Calculated properties

* oxygen vacancy (V_O) close to the interface between amorphous Al2O3 and amorphous InGa3Zn2O8, 1.9 Å into the amorphous Al2O3 from interface 2, total charge 0, reaction: the O vacancy + H2 → 2 H on its cations: RPBE (remark: one path at one site in one model; not checked against measurements) formation energy of the final state from the neutral site and gas-phase H2 0.54 eV
* oxygen vacancy (V_O) close to the interface between amorphous Al2O3 and amorphous In3GaZn2O8, 0.4 Å into the amorphous Al2O3 from interface 1, total charge 0, reaction: the O vacancy + H2 → 2 H on its cations: RPBE (remark: one path at one site in one model; may include a change elsewhere in the stack; not checked against measurements) formation energy of the final state from the neutral site and gas-phase H2 0.04 eV
* oxygen vacancy (V_O) close to the interface between amorphous SiO2 and amorphous InGaZnO4, 6.3 Å into the amorphous InGaZnO4 from interface 2, total charge 0, reaction: the O vacancy + H2 → 2 H on its cations: RPBE (remark: one path at one site in one model; the products have a lower arrangement; not checked against measurements) formation energy of the final state from the neutral site and gas-phase H2 1.23 eV
* a regular Ga-O bond near the interface of amorphous HfO2 on amorphous InGaZn4O7, 2.1 Å into the amorphous InGaZn4O7 from interface 1, total charge 0, reaction: Ga-O + H2 → Ga-H + H-O: HISS (remark: one path at one site in one model; the products have a lower arrangement; not checked against measurements) formation energy of the final state from the neutral site and gas-phase H2 0.92 eV
* O vacancy near the HfO2/SiO2/Si0.75Ge0.25(001) interface (Si0.75Ge0.25 strained to Si), 2.6 Å into the amorphous SiO2 from interface 1, the upper (001) face of Si0.75Ge0.25 against SiO2, total charge 0, reaction: among the atoms of Si-Si + H2, a step that breaks H-H and forms Hf-O, Si-H and Si-H: r2SCAN+rVV10 (remark: one path at one site in one model; not checked against measurements) formation energy of the final state from the neutral site and gas-phase H2 -2.19 eV
* O vacancy near the interface of amorphous Al2O3 on bixbyite In2O3(001), 1.9 Å into the amorphous Al2O3 from interface 2, total charge 0, reaction: the O vacancy + H2 → 2 H on its cations: HISS (remark: one path at one site in one model; may include a change elsewhere in the stack; not checked against measurements) formation energy of the final state from the neutral site and gas-phase H2 -1.28 eV
* vacant O site near the interface of orthorhombic-phase Hf0.5Zr0.5O2(100) on amorphous SiO2, 1.8 Å into the amorphous SiO2 from interface 1, total charge 0, reaction: Si-Si + H2 → Si-H + H-Si: HSE (remark: one path at one site in one model; may include a change elsewhere in the stack; the products have a lower arrangement; not checked against measurements) formation energy of the final state from the neutral site and gas-phase H2 0.50 eV
* oxygen vacancy (V_O) close to the interface between amorphous HfO2 and amorphous SiO2, 2.0 Å into the amorphous HfO2 from interface 1, total charge 0, reaction: among the atoms of the O vacancy + H2, a step that breaks Hf-H, Hf-O, Hf-H, Hf-O, Hf-O and Hf-H and forms Hf-O, Hf-H, Hf-O, Hf-O, Hf-O, Hf-O, Hf-H, Hf-H and O-Si: r2SCAN+rVV10 (remark: one path at one site in one model; may include a change elsewhere in the stack; not checked against measurements) formation energy of the final state from the neutral site and gas-phase H2 -1.07 eV
* an O vacancy near the interface of amorphous Al2O3 on β-Ga2O3(-201), 3.1 Å into the amorphous Al2O3 from interface 1, total charge 0, reaction: the O vacancy + H2 → 2 H on its cations: RPBE (remark: one path at one site in one model; not checked against measurements) formation energy of the final state from the neutral site and gas-phase H2 -0.09 eV